aqueous HF + HCl etch step that breaks the Si-N bond of the SiCN model cluster Si(CH3)2(NH2)-NHSiH3, 3 extra explicit H2O, [preassociated etchant] = 1 M, associative mechanism by r2SCAN-D4/SMD//B3LYP-D4 (remark: this method missed its lab check; in ωB97M-V/SMD it lies below a neighboring minimum, so is no barrier from that side) → G_rel of the 2nd TS (H transfer, 25 °C, reference: reactants at infinite separation) -42.8 kJ mol⁻¹